AgAu5Zn6 (Immm) | r²SCAN | states at the Fermi level 0.21 per eV per atom